Rhenium substituting for aluminum (Re_Al) in α-aluminum oxide (charge state +1, 3 unpaired electrons) was studied in r²SCAN, where its off-center displacement of Re equals 0.03 Å.
Within r²SCAN, rhenium substituting for aluminum (Re_Al) in aluminum nitride (zero net charge) is found to have an off-center displacement of Re of 0.41 Å.
Rhenium substituting for gallium (Re_Ga) in gallium arsenide (zero net charge) was studied in r²SCAN, where its off-center displacement of Re equals 0.01 Å.